Simulation summary

| Formula | Space group | Functional | Remark | Bulk modulus [GPa] |
|---|---|---|---|---|
| Pd2Ag2Al | I4/mmm | EAM (force field) | doubtful: it relaxed to a cell whose proportions differ from the given one's by over 8% | 126 |